{"formula": "triclinic SnZnAg2TeS3", "sg": "P1, triclinic", "xc": "DFT-HSE06", "net spin moment [μB/atom]": 0.00}
{"formula": "Pd3B", "sg": "Pnma", "xc": "DFT-r2SCAN", "net spin moment [μB/atom]": 0.00}
{"formula": "BeInAlTe4", "sg": "I-4", "xc": "DFT-r2SCAN", "net spin moment [μB/atom]": 0.00}
{"formula": "monoclinic InCoHf2", "sg": "C2/m, monoclinic", "xc": "DFT-r2SCAN", "net spin moment [μB/atom]": 0.00}
{"formula": "KNa2", "sg": "P-3m1", "xc": "DFT-r2SCAN", "net spin moment [μB/atom]": 0.00}
{"formula": "2H-YCuO2", "sg": "P63/mmc", "xc": "r²SCANh", "net spin moment [μB/atom]": 0.00}
{"formula": "KSc(CO3)2", "sg": "R-3", "xc": "DFT-r2SCAN", "net spin moment [μB/atom]": 0.00}
{"formula": "monoclinic WZrO4", "sg": "P2/c, monoclinic", "xc": "DFT-r2SCAN", "net spin moment [μB/atom]": 0.00}
{"formula": "orthorhombic V2MgO5", "sg": "Cmcm, orthorhombic", "xc": "DFT-r2SCAN", "net spin moment [μB/atom]": 0.00}
{"formula": "orthorhombic Bi3Tm4Te", "sg": "Cmmm, orthorhombic", "xc": "r²SCAN+rVV10", "remark": "4f moments left out", "net spin moment [μB/atom]": 0.00}
{"formula": "monoclinic FeS2C2N2", "sg": "C2/m, monoclinic", "xc": "DFT-r2SCAN", "net spin moment [μB/atom]": 0.00}
{"formula": "Mn6ZnGeN2", "sg": "P4/mmm", "xc": "DFT-r2SCAN", "net spin moment [μB/atom]": 0.01}